DFT results

DFT-HSE06 predicts that a C vacancy near the interface of SiO2 on the polar faces of 4H-SiC (5.8 Å into the 4H-SiC from interface 2, the C face, (000-1), of 4H-SiC against SiO2, at a site bonded to 4 Si) (remark: one site in one model) has a M_tot (spin) for charge state -2 of 0.00 Bohr magnetons and a closest Si–Si distance across the vacancy at charge -2 of 2.44 Å.
CCSD(T)//ωB97X-D3(BJ) gives the gas-phase dissociative ionization e⁻ + CBr2I → CBr2 + I⁺ + 2 e⁻ (remark: not checked against measurements) a thermochemical onset at 0 K of 11.90 eV.
LAK on r2SCAN geometries predicts that an In atom (neighbours O at 2.06, 2.08, 2.11 and 2.16 Å; nearest metal In at 3.32 Å; 4.98 Å from the defect) at an O vacancy (charge +1; the missing O was bonded to 4 In; nearest metals In at 2.0 Å, In at 2.2 Å, In at 2.3 Å, In at 2.7 Å and In at 3.4 Å) in a-In2O3 (remark: not checked against measurements; a learned potential made the glass; it may ionize in a larger cell; the isotropic part lacks core polarization; this form is never the stable one in HSE06) has an a_iso(¹¹⁵In) of 123 MHz, a ¹¹⁵In hyperfine coupling tensor principal component (smallest in magnitude) of 121 MHz, a second-strongest principal hyperfine coupling to the indium-115 nucleus of 121 MHz and a ¹¹⁵In A-tensor principal value (largest by absolute value) of 128 MHz.
ωB97M-V//ωB97X-D3(BJ) gives the gas-phase dissociation Si2H5(NiPr2) → NiPr2 + Si2H5 (parent molecule: (diisopropylamino)disilane) (remark: not checked against measurements) an energy required to break the bond at T = 0 K of 3.67 eV.
HSE06 + Boltzmann transport with a constant mean free path predicts that SSb3Zr5 (space group P6_3/mcm) (r2SCAN-relaxed structure) (remark: the same calculation in r2SCAN missed its lab check; so anisotropic that a polycrystal's value can lie far from the mean) has an apparent carrier density 1/(e·abs(⟨R_H⟩)) at 295 K of 0.742 ×10²² cm⁻³ and a Hall mobility μ_H at 295 K per nanometer of mean free path of 3.32 cm²/Vs.
DFT-PBEsol gives lutetium-doped Hf0.5Zr0.5O2 in the polar Pca2_1 phase, Lu on 6.25% of cation sites with compensating V_O on 1.56% of O sites ((001) growth plane, -2% biaxial strain, disorder represented by a single quasi-random Hf15Zr15Lu2O63 supercell) (remark: not checked against measurements) a mean static relative permittivity at constant strain of 22.4, an ε_⊥ (static, normal to the film plane, fixed strain) of 24.4, a tr(ε_∞)/3 of 5.26, a κ along the long axis a (static, fixed strain) of 19.5, a low-frequency dielectric constant along [010], clamped cell of 23.4 and a clamped static relative permittivity along the polar axis c of 24.4.
RPBE ΔSCF on r2SCAN+rVV10 geometries predicts that a C atom (bonded to 3 H and O) of intact adsorbed MeOH on adsorbate-free Mo(110) (coverage = 0.89/nm2) (remark: at best metastable, as a reacted form is lower) has a C 1s core-electron binding energy (CEBE) from E_F on a scale anchored to one measured line of 286.55 eV.
BEEF-vdW on rescaled rev-vdW-DF2 geometries gives Ag occupying a single Ru vacancy in CsCl-type RuSi, 2.2 Å below the mixed Ru–Si termination of the (110) surface (remark: the same calculation in rev-vdW-DF2 missed its lab check on pure metals; reference state: run without spin, though it may be magnetic) an E_seg (vs. equivalent site 4.2 Å deep, negative when this site is preferred) of -0.63 eV.